α-cristobalite SiO2(101) with 4.9 single silanols per nm², C atom (in C4H10O2Sb; bonded to 3 H and C; one of 2 alike) of the adsorbed product of the step O-H* + Sb(OEt)3 → O-Sb(OEt)2* + EtOH, coverage 0.61 per nm²
functional: r2SCAN+rVV10
remark: the product may have lower forms
internuclear distance of the carbon-hydrogen bond: 1.09 Å
carbon–carbon bond length: 1.51 Å
perpendicular height above the outermost heavy atom of the adsorbate-free substrate: 1.9 Å

amorphous Ta2O5 bearing 4.7 OH groups per square nanometer, C atom (in C12H29N3Ta; bonded to 3 H and C; one of 7 alike) of the adsorbed product of the step O-H* + Ta(NtBu)(NEt2)3 → O-Ta(NtBu)(NEt2)2* + HNEt2, coverage 0.79 per nm²
functional: r2SCAN+rVV10
remark: one small patch, and a learned potential made the glass; the surface is metastable, as it has a lower form; the product may have lower forms
internuclear distance of the carbon-hydrogen bond: 1.09 Å
carbon–carbon bond length: 1.53 Å
perpendicular height above the outermost heavy atom of the adsorbate-free substrate: -0.7 Å

chlorine-passivated Si0.5Ge0.5(100)-2×1 surface (one Cl on each dimer atom), C atom (in C5H5; bonded to H and 2 C; one of 3 alike) of reacted MgCp2 (turned into C10H10ClMg (with Cl from the slab, on Cl and Si)), coverage 0.82 per nm²
functional: r2SCAN+rVV10
remark: one random arrangement of the alloy; other products may be lower
internuclear distance of the carbon-hydrogen bond: 1.08 Å
shortest C–C bond length: 1.36 Å
maximum bond distance r_max(C–C): 1.45 Å
perpendicular height above the outermost heavy atom of the adsorbate-free substrate: -0.1 Å